We ran harmonic transition-state theory on optB88-vdW//rev-vdW-DF2 on dissociation of adsorbed cyclo[C(CH)CHCHCHCH] into cyclo[C(C)CHCHCHCH]* and H* on Rh(111) (remark: the same calculation in rev-vdW-DF2 missed its lab check on barriers) and found that its log10 of the forward rate constant in s⁻¹ at 200 °C is 7.3, its log10 of the forward rate constant in s⁻¹ at 300 °C is 8.4, its log10 of the forward rate constant in s⁻¹ at 400 °C is 9.1 and its log10 of the reverse rate coefficient in s⁻¹ per surface site at 300 °C, for unit coverages of the reacting species is 8.1.